DFT results

1. HfZrO4 in Pc, Ga on Hf's site next to W on Hf's site, polar orthorhombic phase, Hf and Zr in alternate (001) planes, charge -1, spin 1, about C1 symmetry, nucleus: W with 7 O at 1.99 to 2.30 Å, part of the defect and with the most spin: PBEsol on HSE06 geometries local spin population from Voronoi analysis 1.358 electrons
2. β-Si$_3$N$_4$ (0001) surface without adsorbates, F atom (bonded to Si of the surface; F-surface Si 1.58 Å) of reacted SF6 (split into F2S (on N) and 4 × F (on Si)), coverage 0.67 per nm²: PBEsol ΔSCF on r2SCAN+rVV10 geometries (remark: not checked against measurements; the surface is metastable, as it has a lower form; other products may be lower) F 1s BE shift (reference: F attached to S in SF$_6$ vapor) -3.53 eV
3. (0001) surface of AlN with three fluorine atoms for every four outermost aluminum atoms, O atom (bonded to C, and to Al of the surface) of intact adsorbed acetic acid, coverage 1.00 per nm²: r2SCAN ΔSCF on r2SCAN+rVV10 geometries (remark: its lab check passed, but had no case like this; the slab has an unscreened polarization field; the slab's own field lowers the top's lines by roughly 0.55 eV against the substrate's; a bond of the surface opens) E$_B$(O 1s) (adsorbate-free surface E$_{vac}$ = 0, calibrated to one experimental line) 540.11 eV
4. clean Rh(111) surface, C atom (in C2H6Al; bonded to 3 H and Al) of the adsorbed product of the step AlMe3 → AlMe2* + Me*, coverage 1.01 per nm²: RPBE ΔSCF on r2SCAN+rVV10 geometries (remark: its lab check passed, but had no case like this; the product may have lower forms) binding energy of the C 1s photoemission line (zero at the Fermi level, calibrated using one measured line) 283.52 eV